DFT results

Formula	Symmetry	Theory	Result
Mn4Co3Al	R3m	r2SCAN	largest atomic magnetic moment 3.35 μ_B; net magnetization 1.19 T; spin polarization ratio at the Fermi energy (absolute value) 100 %; energy by which FM order is favored over the best competing order -125 meV per magnetic atom
Co2NbMoO8	P1	r2SCAN	E_f -2.0 eV/atom